First-principles data

## VW7 [P4/mmm]
GGA-PBEsol results
density of electronic states g(E) within roughly 0.2 eV on either side of the Fermi level: 0.382 states/eV per atom
polycrystalline shear modulus in the Voigt-Reuss-Hill approximation: 147.3 GPa
VRH Young's modulus: 381.4 GPa
elastic stiffness constant C11: 496.4 GPa
elastic stiffness constant C12: 235.4 GPa
elastic stiffness constant C13: 197.2 GPa

## MgPd2In [Fm-3m]
r2SCAN-L results
density of electronic states g(E) within roughly 0.2 eV on either side of the Fermi level: 0.380 states/eV per atom
⟨v_F⟩: 9.620 10⁵ m/s

## Sc2CuAl3 [Cm], on the lattice of Y2CuAl3
rev-vdW-DF2 results
density of electronic states g(E) within roughly 0.2 eV on either side of the Fermi level: 0.744 states/eV per atom

## InGa3PSb3 [#38]
DFT-LDA results
density of electronic states g(E) within roughly 0.2 eV on either side of the Fermi level: 0.085 states/eV per atom

## TaNi2Cu [I-4m2]
GGA-PBEsol results
density of electronic states g(E) within roughly 0.2 eV on either side of the Fermi level: 0.950 states/eV per atom
⟨v_F⟩: 1.963 10⁵ m/s
polycrystalline shear modulus in the Voigt-Reuss-Hill approximation: 61.76 GPa
VRH Young's modulus: 169.8 GPa
elastic stiffness constant C11: 274.6 GPa
elastic stiffness constant C12: 225.6 GPa

## RuCu3Al4 [#65]
GGA-PBEsol results
density of electronic states g(E) within roughly 0.2 eV on either side of the Fermi level: 0.331 states/eV per atom
polycrystalline shear modulus in the Voigt-Reuss-Hill approximation: 67.98 GPa
VRH Young's modulus: 177.7 GPa
Poisson's ratio from the Hill-averaged bulk and shear moduli: 0.307
longitudinal sound velocity v_l (polycrystalline): 6.165 km/s
polycrystalline transverse sound velocity: 3.255 km/s

## BaMg3La2 [#123], uniaxial strain ε = -4.5% along [110]
DFT-LDA results
density of electronic states g(E) within roughly 0.2 eV on either side of the Fermi level: 0.906 states/eV per atom
E(ε) − E(0): 9.670 meV atom⁻¹
σ (uniaxial, tension positive): -2.057 GPa

## ScPt8 [#139]
r2SCAN-L results
density of electronic states g(E) within roughly 0.2 eV on either side of the Fermi level: 1.004 states/eV per atom

## Mo [Im-3m], +1.6% biaxial strain in the (110) plane, other dimensions held
HSE results
density of electronic states g(E) within roughly 0.2 eV on either side of the Fermi level: 0.450 states/eV per atom
⟨v_F⟩: 9.360 10⁵ m/s

## Hf2TaNbC4 [#139]
rMS-RPBEl results
density of electronic states g(E) within roughly 0.2 eV on either side of the Fermi level: 0.284 states/eV per atom

## V5Au [Cmmm]
DFT-LDA results
density of electronic states g(E) within roughly 0.2 eV on either side of the Fermi level: 0.970 states/eV per atom

## In4BiSb3 [#107]
HSE results
density of electronic states g(E) within roughly 0.2 eV on either side of the Fermi level: 0.224 states/eV per atom